Computed values

crystal & system & method & remark & result \\
\hline
gaseous ZrCp2Cl2 & name: dichlorobis(cyclopentadienyl)zirconium & ωB97X-D3(BJ) & - & Hirshfeld charge on Zr 0.47 e; Hirshfeld group charge q(Cp) per ligand 0.03 e; Hirshfeld charge per Cl atom -0.27 e \\
gaseous Zr(NH2)2(NMe2)⁻ & singlet, anion of: diamido(dimethylamido)zirconium & ωB97X-D3(BJ) & - & Hirshfeld charge on Zr 0.03 e; charge on each amido ligand (Hirshfeld) -0.33 e; Hirshfeld charge on the NMe2 ligand -0.37 e \\
gaseous Zr(OH)3 & name: trihydroxozirconium & ωB97X-D3(BJ) & - & Hirshfeld charge on Zr 0.68 e; net Hirshfeld charge per coordinated OH group -0.23 e; net Hirshfeld spin population at the Zr site 0.96; Hirshfeld spin density on each hydroxide ligand 0.01 \\
gaseous ZrOI⁻ & singlet, anion of: iodooxozirconium & ωB97X-D3(BJ) & - & Hirshfeld charge on Zr -0.09 e; Hirshfeld charge on O -0.54 e; Hirshfeld charge on I -0.37 e \\
gaseous ZrCl2(OiPr)⁻ & singlet, anion of: dichloro(isopropoxo)zirconium & ωB97X-D3(BJ) & - & Hirshfeld charge on Zr 0.02 e; Hirshfeld charge per Cl atom -0.36 e; Hirshfeld charge of the isopropoxy group -0.31 e \\
gaseous Zr(NH2)(NMe2)2 & name: amidobis(dimethylamido)zirconium & ωB97X-D3(BJ) & - & Hirshfeld charge on Zr 0.51 e; Hirshfeld charge on the NH2 ligand -0.21 e; sum of Hirshfeld atomic charges within each NMe2 ligand -0.15 e; net Hirshfeld spin population at the Zr site 0.95; Hirshfeld spin population on the NH2 ligand 0.01; Hirshfeld spin population of each N(CH₃)₂ group 0.02 \\
gaseous Zr(MeCp) & name: (methylcyclopentadienyl)zirconium & ωB97X-D3(BJ) & a ground state's spin is unsure & Hirshfeld charge on Zr 0.15 e; MeCp Hirshfeld charge -0.14 e; net Hirshfeld spin population at the Zr site 2.59; Hirshfeld ρ_spin(MeCp) 0.41 \\
gaseous ZrCl2(NH2) & name: amidodichlorozirconium & ωB97X-D3(BJ) & - & Hirshfeld charge on Zr 0.58 e; Hirshfeld charge per Cl atom -0.23 e; Hirshfeld charge on the NH2 ligand -0.12 e; net Hirshfeld spin population at the Zr site 0.96; Hirshfeld spin on each Cl 0.02; Hirshfeld spin population on the NH2 ligand 0.01 \\
gaseous ZrH3Cl⁻ & doublet, anion of: chlorotrihydridozirconium & ωB97X-D3(BJ) & - & Hirshfeld charge on Zr 0.15 e; Hirshfeld charge per H atom -0.26 e; Hirshfeld charge on Cl -0.37 e; net Hirshfeld spin population at the Zr site 0.91; Hirshfeld spin on each H 0.02; net Hirshfeld spin population at the Cl site 0.03 \\
gaseous ZrH2F2 & name: difluorodihydridozirconium & ωB97X-D3(BJ) & - & Hirshfeld charge on Zr 0.86 e; Hirshfeld charge per H atom -0.18 e; Hirshfeld charge per F atom -0.26 e \\
gaseous ZrBr & name: zirconium monobromide & ωB97X-D3(BJ) & a ground state's spin is unsure & Hirshfeld charge on Zr 0.26 e; Hirshfeld charge on Br -0.26 e; net Hirshfeld spin population at the Zr site 2.93; net Hirshfeld spin population at the Br site 0.07 \\
gaseous Zr(NH2)2(NMe2)2⁺ & doublet, cation of: diamidobis(dimethylamido)zirconium & ωB97X-D3(BJ) & - & Hirshfeld charge on Zr 0.80 e; charge on each amido ligand (Hirshfeld) -0.11 e; Hirshfeld charge of the most electron-rich dimethylamido ligand 0.03 e; most positive Hirshfeld fragment charge of a dimethylamido (NMe2) ligand 0.39 e; net Hirshfeld spin population at the Zr site -0.01; Hirshfeld α − β electron population on each amido ligand 0.01 \\